DFT results

At the GLLB-SC level, Na2KS3 [Amm2] (+2.25% uniaxial strain along [100]) shows a directional harmonic mean hole mass ⟨1/mh*⟩⁻¹ of 1.720 m_e. At the GGA-PBE level, ordered Sc0.8In0.2N [R-3m] (+1.5% biaxial strain in the (10-10) plane) shows a directional harmonic mean hole mass ⟨1/mh*⟩⁻¹ of 0.405 m_e, an energy difference ΔE with respect to the unstrained lattice of 6.534 meV atom⁻¹ and an average in-plane normal stress (+ tensile, − compressive) of 5.949 GPa. According to PW91, Pb2TiSnO6 [Amm2] (remark: doubtful) has a directional harmonic mean hole mass ⟨1/mh*⟩⁻¹ of 0.640 m_e. According to GGA-PBE, YTaO4 [Cmmm] has a directional harmonic mean hole mass ⟨1/mh*⟩⁻¹ of 2.306 m_e. At the GGA-PBEsol level, Sr10As5ClBr4 [R-3m] shows a directional harmonic mean hole mass ⟨1/mh*⟩⁻¹ of 0.539 m_e. According to DFT-LDA, GaB3N2As2 [Pmm2] has a directional harmonic mean hole mass ⟨1/mh*⟩⁻¹ of 0.281 m_e. At the r2SCAN+D3(BJ) level, Ta2NbAsO10 [Amm2] (remark: doubtful) shows a directional harmonic mean hole mass ⟨1/mh*⟩⁻¹ of 2.576 m_e. According to revPBE, Lu3AsSe3 [R3m] has a directional harmonic mean hole mass ⟨1/mh*⟩⁻¹ of 0.467 m_e. At the GGA-PBE level, ordered Ge0.5Si2.5N4 [I-4] (+2% biaxial strain in the (110) plane) (remark: doubtful) shows a directional harmonic mean hole mass ⟨1/mh*⟩⁻¹ of 1.299 m_e and an energy difference ΔE with respect to the unstrained lattice of 12.36 meV atom⁻¹. According to GGA-PBEsol, SnSi3O8 [Pmmm] (-1% biaxial strain in the (001) plane) has a directional harmonic mean hole mass ⟨1/mh*⟩⁻¹ of 1.341 m_e, an energy difference ΔE with respect to the unstrained lattice of 4.739 meV atom⁻¹ and an average in-plane normal stress (+ tensile, − compressive) of -8.080 GPa. At the GGA-PBE level, In3Al4P4As3 [R3m] shows a directional harmonic mean hole mass ⟨1/mh*⟩⁻¹ of 0.209 m_e. At the GGA-PBEsol level, InAlO3 [R3c] shows a directional harmonic mean hole mass ⟨1/mh*⟩⁻¹ of 2.870 m_e. At the GGA-PBEsol level, Ga2AlAs3 [Imm2] (-0.8% uniaxial strain along [010]) shows a directional harmonic mean hole mass ⟨1/mh*⟩⁻¹ of 0.098 m_e. At the GGA-PBE level, CdZn2Te3 [P6_3mc] shows a directional harmonic mean hole mass ⟨1/mh*⟩⁻¹ of 0.177 m_e. According to DFT-LDA, GaS [R-3m] (-1.2% biaxial strain in the (0001) plane) has a directional harmonic mean hole mass ⟨1/mh*⟩⁻¹ of 0.381 m_e, an energy difference ΔE with respect to the unstrained lattice of 2.754 meV atom⁻¹ and an average in-plane normal stress (+ tensile, − compressive) of -1.822 GPa. According to DFT-LDA, BaPbZr2O6 [Cm] (remark: doubtful) has a directional harmonic mean hole mass ⟨1/mh*⟩⁻¹ of 1.589 m_e.